Compound, Case, Theory, Remark, "log10 of the net rate per site in s⁻¹ at 150 °C, ignoring competing reactions", "log10 of the net rate per site in s⁻¹ at 250 °C, ignoring competing reactions", "log10 of the net rate per site in s⁻¹ at 350 °C, ignoring competing reactions"
fluorine-functionalized amorphous HfO2 at a coverage of 6.7 F/nm², "reaction HfCl4 → HfCl3* + Cl* at a full inhibitor layer of aniline (bound by aniline → aniline*; 3.3 per nm²), less one molecule per cell,, 1.19 nm² surface unit cell, gas-phase pressure of 10 Pa", transition-state theory on rev-vdW-DF2//r2SCAN+rVV10, "not checked against measurements; a lower path may exist; from a constrained structure, not a true saddle; in the adsorbed product the ligand only bridges to the surface; one patch of a glass that a learned potential made; the product can fall back, so it assumes a further step that takes 1 s; the rate leaves out the wait in a deeper state, so may be far too fast; the slab has a lower form; the top may be a constrained point on the way into the layer; the top of the way in, as none of the reaction's own was located; with estimated vibrations", 2.9, -0.3, -2.4